First-principles data

crystal & system & theory & remark & result \\
\hline
initially bare Si(100), with buckled dimers (p(2×2)), after adsorbing 13.5 Cl per nm² & reaction 1/2 Cl2(g) → Cl(surface), 1.18 nm² cell & RPBE//r2SCAN+rVV10 & r2SCAN+rVV10 missed its lab check on metals; a rebuilt layer, which a real surface needn't reach & average ΔE of reaction over the coverage range from zero to the present coverage -1.74 eV; interval-averaged reaction energy (coverage from 10.2/nm² to the current coverage) -1.34 eV \\
interstitial hydrogen near the interfaces of a HfO$_{2}$/SiO$_{2}$ bilayer dielectric on Si(001) & depth 0.2 Å in Si at interface 1 (top (001) Si face against SiO$_{2}$), bonded to 2 Si in charge state +1 and to 1 Si in charge state -1 & hybrid DFT (HSE06) & one site in one model; this method missed its lab check & 0/-1 trap level above the silicon valence band edge 0.93 eV; CTL (0/-1) depth below the Si CBM 0.20 eV; (0/-1) charge transition level above the VBM of amorphous SiO$_{2}$ 4.88 eV; E$_{C}$ − E$_{t}$ (0/-1, a-SiO$_{2}$) 2.59 eV; (0/-1) charge transition level above the VBM of amorphous HfO$_{2}$ 4.13 eV; E$_{C}$ − E$_{t}$ (0/-1, a-HfO$_{2}$) 1.43 eV \\
gas-phase dissociation MoCl3(PMe3) → MoCl3 + PMe3 & - & ωB97M-V//ωB97X-D3(BJ) & not checked against measurements; a ground state's spin is unsure & BDE(0 K) 1.44 eV \\
electron-induced heterolytic cleavage Si(SiCl$_{3}$)Cl$_{2}$ → Si(SiCl$_{3}$)Cl⁺ + Cl⁻ in the gas phase & - & PBE0-D3(BJ)//ωB97X-D3(BJ) & not checked against measurements & minimum energy thermochemically required for the reaction at 0 K 8.44 eV \\
reaction Al(N(CH3)2)(MeCp)* → Al(MeCp)* + N(CH3)2* on Al/Sc-terminated Al3Sc(111) & - & harmonic transition-state theory on rev-vdW-DF2 & this method missed its lab check on barriers & 200 °C forward rate constant, log10(k/s⁻¹) 6.3; 300 °C forward rate constant, log10(k/s⁻¹) 7.6; 400 °C forward rate constant, log10(k/s⁻¹) 8.4; log10 of the reverse reaction rate per site in s⁻¹ at unit coverages and 300 °C 8.8 \\
amorphous Ga$_{2}$O$_{3}$ & Ga atom (with a share of the trapped electrons; neighbours O at 1.88, 1.96 and 1.99 Å; nearest metal Ga at 2.41 Å; 1.9 Å from the defect) at an O vacancy holding one H (charge -1; as H on metal; the missing O was bonded to 3 Ga; nearest metals Ga at 1.7 Å, Ga at 1.9 Å, Ga at 2.3 Å, Ga at 3.4 Å and Ga at 3.6 Å) & LAK ΔSCF on r2SCAN geometries & not checked against measurements; a learned potential made the glass; metals trap two of the electrons, and in HSE06 such forms are almost never as stable as charge +1; without the cell's charged background, about 0.2 eV higher per unit of positive charge & Ga 2p core-level shift (CLS) from the mean Ga binding energy in the pristine film -0.57 eV \\
the reaction C2H5* → C2H4* + H* on Ru(10-15) & - & optB88-vdW//rev-vdW-DF2 & not checked against measurements & reaction energy E$_{rxn}$, non-interacting separate adsorbates -0.53 eV \\
gas-phase dissociative electron attachment e⁻ + SiMe3(OMe) → SiMe2(OMe) + CH3⁻ & - & r2SCAN-D4//ωB97X-D3(BJ) & not checked against measurements & minimum energy thermochemically required for the reaction at 0 K 3.78 eV \\
free-standing (001) slab of tetragonal (P42/nmc) HfO$_{2}$ with 6 cation layers & reference cell for hkl: 3.6 × 3.6 × 5.2 Å, adsorbate loading per face: 2 NH$_{3}$ per 25 Å² & PBEsol on r2SCAN+rVV10 geometries & not checked against measurements & E(parent bulk) − E(monoclinic P21/c bulk) 134.8 meV per cation \\
OH/NH-terminated β-Si$_{3}$N$_{4}$(0001) (6.0 and 6.0 nm⁻², respectively) & ordered monolayer of the aminosilane C16H37NSi (O-H* + R-SiMe2(NMe2) → O-SiMe2R* + HNMe2, R = dodecyl), molecular coverage 2 nm⁻², 1 per periodic cell & r2SCAN+rVV10 on rev-vdW-DF2 geometries & this kind of calculation missed its lab check; such changes were mostly too negative & work function shift relative to the uncoated surface, from the vacuum potential step in the absence of band bending -1.13 eV \\
clean (110) facet of W & reaction Hf(NMe2)4 → C8H23HfN4* + H* (by C-H scission; Hf(NMe2)4 = tetrakis(dimethylamido)hafnium) at a full inhibitor layer of 1,3-diisopropylimidazol-2-ylidene (bound by IiPr → C9H15N2* + ½ H2; 1.3 per nm²), 1.48 nm² slab cell, gas phase at 10 Pa & transition-state theory on rev-vdW-DF2//r2SCAN+rVV10 & not checked against measurements; assumes that the H is carried off; with estimated vibrations & log10 of the site-normalized net reaction rate in s⁻¹ at 150 °C, with competing channels neglected -2.3; log10 of the site-normalized net reaction rate in s⁻¹ at 250 °C, with competing channels neglected -3.2; log10 of the site-normalized net reaction rate in s⁻¹ at 350 °C, with competing channels neglected -3.7 \\
HfO$_{2}$ (polar orthorhombic Pca2₁) doped with Be on 9.38% of the cation sublattice and charge-balanced by vacancies on 4.69% of O sites & zero stress, single Hf$_{29}$Be$_{3}$O$_{61}$ SQS, lowest-energy unconstrained switching path found, 32 f.u. reversed & r2SCAN+rVV10 & not checked against measurements; the polar phase is strongly distorted; a more distorted form of the stress-free polar phase is lower & transition-state energy for polarization switching, relative to the initial polar state 41.0 meV per formula unit \\
Cl at the coincidence interface of Ir(111) with two sheets of graphene & one solute atom per 0.83 nm², matched at 13:16 surface cells, rotated by 13.9°, graphene strained by -0.5% and -0.5% & r2SCAN+rVV10 & not checked against measurements; an idealized interface, with no sites tried inside the graphene & segregation energy at the most stable site, relative to a substitutional site in bulk Ir (negative = favorable segregation) -4.52 eV \\
reaction Rh(EtCp)(cod)(g) + 67/2 N2O(g) → Rh(s) + 15 CO2(g) + 7 H2(g) + 67/2 N2(g) + 7/2 H2O(g) & cod: 1,5-cyclooctadiene & RPBE//rev-vdW-DF2 & this method missed its lab check, putting depositions too far uphill & electronic contribution to the reaction energy -79.38 eV; reaction free energy ΔG(T = 200 °C, p$_{i}$ = 1 bar for each gas) -99.11 eV; reaction free energy ΔG(T = 300 °C, p$_{i}$ = 1 bar for each gas) -102.65 eV; reaction free energy ΔG(T = 400 °C, p$_{i}$ = 1 bar for each gas) -106.26 eV \\
rutile TiO$_{2}$ with 2 Al_Ti and 1 V_O per 12-f.u. cell & disorder modeled by one quasirandom supercell at zero stress & DFT (LDA) & not checked against measurements & energy relative to 0.833 rutile TiO2 + 0.083 corundum Al2O3 164.7 meV per formula unit \\
SiI$_{3}$* → SiI$_{2}$* + I* on the Si/Ti-terminated C54-TiSi$_{2}$(131) surface (lattice parameters a < b < c) & - & harmonic transition-state theory on optB88-vdW//rev-vdW-DF2 & the same calculation in rev-vdW-DF2 missed its lab check on barriers; the path may rise further; the barrier may be far too high, as the path may not begin at the reactant's lowest pose; only an estimate, as no saddle converged; further bonds break past the saddle & 200 °C forward rate constant, log10(k/s⁻¹) 8.7; 300 °C forward rate constant, log10(k/s⁻¹) 9.4; 400 °C forward rate constant, log10(k/s⁻¹) 9.8; log10 of the reverse reaction rate per site in s⁻¹ at unit coverages and 300 °C 5.7 \\
Ca–In pair (neutral atoms, isolated) & most stable electronic state found, E = 0 for the dissociated atoms & scalar-relativistic MP2 & not checked against measurements & interaction potential at an internuclear distance of 0.7 Å 582.3 eV; interaction potential at an internuclear distance of 0.8 Å 354.0 eV; interaction potential at an internuclear distance of 0.9 Å 226.7 eV; interaction potential at an internuclear distance of 1 Å 151.2 eV; interaction potential at an internuclear distance of 1.1 Å 103.3 eV; interaction potential at an internuclear distance of 1.2 Å 71.42 eV \\
wurtzite-type GaN with scandium substituted on 25% of the cation sites & (0001) layer under equibiaxial strain of -1%, one Ga$_{36}$Sc$_{12}$N$_{48}$ special quasi-random cell, domain-wall-free polarity inversion through the h-BN-like layered structure & r2SCAN+rVV10 & - & saddle-point volume per cation site 22.62 Å^3; c/a (TS) 1.544; theoretical band-gap energy (at the transition state) 2.6 eV \\
amorphous Ta$_{2}$O$_{5}$ with 4.7 OH per 100 Å² of surface & reaction O-H* + MoOCl4 → O-MoCl4(OH)*, 1.27 nm² slab cell, gas phase at 10 Pa & transition-state theory on rev-vdW-DF2//r2SCAN+rVV10 & this method missed its lab check on sticking probabilities; includes a surface proton's move; one patch of a glass that a learned potential made; the slab has a lower form; with estimated vibrations & log10 of the rate constant from the adsorbed state in s⁻¹ at 250 °C 6.3 \\
wurtzite GaN with Sc on 33.3% of the cation sites, with the dopants filling adjacent basal planes in turn & stress-free, Ga32Sc16N48 cell, uniform polarization reversal through the layered hexagonal structure & DFT (PBEsol) & the same calculation in r2SCAN+rVV10 missed its lab check; real films switch at far lower fields & forward intrinsic coercive field (maximum-slope estimate from the switching path) 25.8 MV/cm; ideal coercive field from the steepest point of the switching energy profile, backward 23.5 MV/cm \\
a-InGaZnO (In:Ga:Zn = 1:3:6) & Zn atom (bonded to 4 O; 3.75 Å from the defect) at an O vacancy (charge +2; the missing O was bonded to 1 Ga and 3 Zn; nearest metals Zn at 2.1 Å, Ga at 2.3 Å, Zn at 2.5 Å, Zn at 2.6 Å and Zn at 3.1 Å) & LAK on r2SCAN geometries & such values missed their lab check; a learned potential made the glass; includes a lasting rearrangement of the glass & ⁶⁷Zn quadrupole coupling C_Q (eQV_zz/h) 33.4 MHz \\
free-standing (001) slab of polar orthorhombic (Pca21) Hf$_{0.5}$Zr$_{0.5}$O$_{2}$ with 6 cation layers & polar c axis, layer-by-layer Hf/Zr ordering, NH$_{2}$⁻ and H⁺ adsorbed on the positive and negative faces respectively, each at 1 per 26 Å² & one-shot HSE06 on r2SCAN+rVV10 orbitals and geometries & not checked against measurements; sensitive to the arrangement of H; the k-mesh can miss a band edge & electron affinity from the bulk CBM at the positive polar surface 0.45 eV; bulk-based EA of the negatively polarized surface 1.68 eV \\
the transition state in the aqueous cleavage of the Ge-Si bond of Ge(OSiH3)(SiH3)2-SiH3 (a cluster model of SiGe under its native oxide) by water & 3 further explicit waters, in pure water, direct path with no adduct; at this point: Ge-O forms, Ge-Si breaks and H transfer & B3LYP-D4/C-PCM & - & Ge-Si bond distance (bond to the leaving group) 3.636 Å; absolute value of the imaginary frequency 131 cm-1; interatomic distance r(Ge-O) for the developing bond 1.914 Å; ∠(forming bond, bond to LG) 60 ° \\
Pt(acac)2 adsorbed on α-Al$_{2}$O$_{3}$(0001), hydroxylated to 15.3 bridging OH per nm² & associative (non-dissociative) adsorption at 0.73 nm⁻² & r2SCAN+rVV10 & not checked against measurements & adsorption energy E$_{ads}$ (negative = exothermic) -1.63 eV \\
NEt3 adsorbed on bare Cu2O(111) & associative (non-dissociative) adsorption at 0.81 nm⁻² & rev-vdW-DF2//r2SCAN+rVV10 & - & adsorption energy E$_{ads}$ (negative = exothermic) -1.52 eV \\
Nb_Mo in free-standing monolayer 2H-MoTe$_{2}$ & - & rev-vdW-DF2 & such values missed their lab check & (0/-) defect level above the top of the valence band 0.34 eV; (0/-) defect level below the bottom of the conduction band 0.77 eV; Fermi-level position of the 0/-1 charge-state transition, with the vacuum level as zero -4.74 eV \\
a-InGaZnO (In:Ga:Zn = 2:1:1) & O atom (bonded to 2 Ga and 2 Zn at 1.85 to 2.12 Å), defect-free, melt-quenched sample 7 & HSE06 on r2SCAN geometries & such values missed their lab check; a learned potential made the glass & ¹⁷O quadrupolar coupling constant C_Q -3.29 MHz \\
a-InGaZnO (In:Ga:Zn = 1:3:2) & O atom (bonded to 2 Ga and 2 Zn; 3.17 Å from the defect) at an O vacancy (charge 0; the missing O was bonded to 1 In, 1 Ga and 2 Zn; nearest metals Ga at 1.5 Å, Zn at 1.5 Å, Zn at 2.3 Å, In at 2.7 Å and Ga at 3.4 Å) & HSE06 on r2SCAN geometries & such values missed their lab check; a learned potential made the glass; the sign means little, as η is near 1 & ¹⁷O quadrupolar coupling constant C_Q 2.32 MHz \\
an isolated pair of neutral In atoms & lowest electronic state found, relative to the separate atoms & scalar-relativistic MP2 & not checked against measurements & interaction potential at an internuclear distance of 2.6 Å -1.118 eV \\
H interstitial near the amorphous Al$_{2}$O$_{3}$/amorphous SiO$_{2}$ interface & on the a-Al$_{2}$O$_{3}$ side, 2.1 Å from interface 1, bonds: 1 O at charge +1, 2 Al at charge -1 & TASK & one site in one model; its depth differs with its charge; the same calculation in HSE06 missed its lab check & (+1/-1) charge transition level above the VBM of amorphous Al$_{2}$O$_{3}$ 2.66 eV \\
O–Pt pair (neutral atoms, isolated) & minimum-energy electronic state among those found & scalar-relativistic r2SCAN & - & energy difference ΔE between the second-lowest and lowest electronic configurations found at a separation of 1 Å 0.94 eV \\
amorphous In-Ga oxide (In:Ga = 3:1) & In atom (bonded to 6 O; 2.59 Å from the defect) at interstitial H (charge -1; as a hydroxyl; nearest metals Ga at 2.5 Å, Ga at 2.5 Å, In at 2.5 Å, In at 2.6 Å and In at 2.7 Å) & HSE06 on r2SCAN geometries & such values missed their lab check, which had only other elements; a learned potential made the glass; metals trap two of the electrons, and in HSE06 such forms are almost never as stable as charge +1 & ¹¹⁵In quadrupolar coupling constant C_Q -207 MHz \\